First-principles data

Calculations on GdKTe2(11-20) surface (R-3m) (8.9 Å film) with HSE06 yield an ionization potential of 4.94 eV.